When D022 NbAl3 is calculated with PET-MAD-S 1.6 (machine-learned potential), the cell volume per atom is 16 A^3/atom.
When Co3NiSi8 in Pmmm (uniaxial [100] strain of +1.5%) is calculated with DFT-PBE, the DOS within ~0.4 eV of EF is 0.279 states/eV per atom, the total energy per atom referenced to zero strain is 1.667 meV per atom and the uniaxial stress (tension positive) is 2.862 GPa.
We ran PBE+U on MoMn2BiO8 in C2/m and found that its heat of formation is -1.8 eV atom⁻¹.
We ran SevenNet-l3i5+D3(BJ) (machine-learned potential) on PbSnAs2 in R3m (+0.8% biaxial strain in the (0001) plane) and found that its cell volume per atom is 34 A^3/atom.
We ran optB88-vdW on PtHgIn in R3m and found that its cell volume per atom is 23 A^3/atom.
We ran DFT (LDA) on ordered Sn0.25Si0.75O2 in C2 and found that its cell volume per atom is 14 A^3/atom.
When ordered PbHg3Se0.5S0.5Te3 in R3m is calculated with DFT-PBE (remark: doubtful: it includes the strain energy of another functional's geometry), the heat of formation is -0.1 eV atom⁻¹.
We ran PET-OMAD-S (machine-learned potential) on W2Rh2C in R-3m and found that its cell volume per atom is 13 A^3/atom.